r²SCAN run on dititanium nitride (P4_2/mnm, #136), argon interstitial defect (Ar_i), other low-energy Ar position, 8 Ti + 4 N coordination, distance to nearest ideal Ti site 1.93 Å (remark: not checked against measurements) finished: energy relative to the most stable r2SCAN site (Ar with 6 Ti and 6 N neighbors) excluding zero-point energy = 0.03 eV
PBEsol on rescaled r2SCAN geometries run on dinickel silicide (Pnma, #62), bromine interstitial defect (Br_i), other low-lying configuration, Br substitutes for an Si that moves to an Ni site, 10 Ni and 1 Si neighbours, Ni atoms off ideal positions, 0.19 Å from the nearest ideal Si site (remark: not checked against measurements; the whole cell distorts with the interstitial, so it may depend much on the cell's size; the small cell strains the interstitial, raising its energy) finished: relative site energy vs. the r2SCAN ground-state site (Br next to 9 Ni and 1 Si, Si and Ni host atoms moved off lattice sites), ZPE not included = -0.03 eV
PBEsol on rescaled r2SCAN geometries run on platinum dialuminide (Fm-3m, #225), oxygen interstitial defect (O_i), metastable site, O coordinated by 3 Al, Pt host atoms relaxed off their lattice sites, 1.15 Å from nearest ideal Pt site (remark: not checked against measurements; the lowest interstitial has a host atom off its site, which may take a high barrier to reach) finished: ΔE vs. r2SCAN ground-state site (O coordinated by 3 Al, off-site host Pt), excl. ZPE = 0.00 eV
RPBE on rescaled r2SCAN geometries run on iridium monosilicide (Pnma, #62), fluorine interstitial defect (F_i), additional low-lying site, F in 1-fold Si coordination, offset by 1.07 Å from the nearest unrelaxed Si position (remark: not checked against measurements) finished: energy above the r2SCAN most stable configuration, F neighboured by 1 Si and 1 Ir with host Si shifted from its lattice positions, ZPE not included = 0.08 eV
PBEsol on rescaled r2SCAN geometries run on niobium monocarbide (Fm-3m, #225), oxygen interstitial defect (O_i), a further low-energy defect structure, host C dislodged to an off-lattice position by O taking its site, 6 Nb and 1 C around the O atom, which lies 0.36 Å from the closest ideal C site (remark: not checked against measurements) finished: relative energy E_rel with respect to the site most favoured by r2SCAN (O with 6 Nb and 1 C neighbours, host C pushed off its lattice site, no zero-point correction) = 0.27 eV
PBEsol on rescaled r2SCAN geometries run on palladium (Fm-3m, #225), helium interstitial defect (He_i), additional low-lying site, He in 3-fold Pd coordination, offset by 1.42 Å from the nearest unrelaxed Pd position (remark: not checked against measurements; run without spin, though r2SCAN would give the crystal moments) finished: energy above the r2SCAN ground-state configuration (He coordinated by 6 Pd, ZPE not included) = 0.12 eV
r²SCAN run on vanadium disilicide (P6_222, #180), oxygen interstitial defect (O_i), other low-energy O position, 2 Si + 2 V coordination, distance to nearest ideal Si site 1.66 Å (remark: not checked against measurements) finished: energy relative to the most stable r2SCAN site (O with 2 Si and 2 V neighbors) excluding zero-point energy = 0.13 eV
PBEsol on rescaled r2SCAN geometries run on nickel monosilicide (Pnma, #62), oxygen interstitial defect (O_i), metastable site, O coordinated by 3 Si, Ni host atoms relaxed off their lattice sites, 1.17 Å from nearest ideal Ni site (remark: not checked against measurements) finished: energy relative to the most stable r2SCAN site (O with 1 Si and 3 Ni neighbors) excluding zero-point energy = -0.10 eV
r²SCAN run on Ta (P42/mnm), interstitial H, another low site, H next to 4 Ta, 1.87 Å from the nearest ideal Ta site (remark: not checked against measurements) finished: energy above the r2SCAN ground-state configuration (H coordinated by 4 Ta, ZPE not included) = 0.13 eV
RPBE run on nickel (Fm-3m, #225), iodine interstitial defect (I_i), ferromagnetic, other low-energy site, I kicks out a host Ni atom and occupies its site, I coordinated by 12 Ni, host Ni displaced off lattice sites, 0.36 Å from the nearest ideal Ni site (remark: not checked against measurements; the lowest interstitial has a host atom off its site, which may take a high barrier to reach; the small cell strains the interstitial, raising its energy) finished: relative site energy vs. the RPBE ground-state site (I next to 12 Ni, Ni host atoms moved off lattice sites), ZPE not included = 0.11 eV
RPBE on rescaled r2SCAN geometries run on Ni2Al3 (P-3m1, #164), carbon interstitial defect (C_i), metastable site, C coordinated by 5 Al, Ni host atoms relaxed off their lattice sites, 0.71 Å from nearest ideal Ni site (remark: not checked against measurements) finished: energy relative to the most stable r2SCAN site (C with 1 Ni and 4 Al neighbors) excluding zero-point energy = 0.13 eV
r2SCAN+rVV10 on rescaled r2SCAN geometries run on titanium silicocarbide (P6_3/mmc, #194), hydrogen interstitial defect (H_i), alternative local-minimum site for H (3 Ti, 3 Si, 1 C neighbours), 2.03 Å from the nearest ideal Si position (remark: not checked against measurements) finished: energy relative to the most stable r2SCAN site (H with 2 Ti and 3 Si neighbors) excluding zero-point energy = 0.08 eV